We ran DFT (r2SCAN) on Zn3V2TeO10 in P21/c and found that its electron density of states mass is 4.7 m_e, its effective density of conduction states at 300 K is 2.6e+20 per cm³, its distance to the next conduction band is 0.00 eV, its hole mass is 4.0 m_e, its hole density of states mass is 3.6 m_e and its effective density of valence states at 300 K is 1.7e+20 per cm³.

When LuNiSi2 (lutetium nickel silicide) in Cmcm, no. 63 is calculated with DFT (r2SCAN), the shear modulus is 68.7 GPa, the Young's modulus is 177 GPa, the Poisson ratio is 0.29, the density is 7.81 g/cm³, the hydrostatic bulk modulus is 137 GPa and the universal anisotropy index is 0.36.